Formula  Case  Theory  Minimum Ag-Mo distance from the solute [Å]  QTAIM charge of the Ag solute [e]  Voronoi volume of the Ag solute [Å^3]
Ag at the Σ13 (431)[-111] symmetric tilt grain boundary in bcc Mo  most stable site, one solute atom per 1.01 nm²  r2SCAN meta-GGA  2.74  -0.46  18.6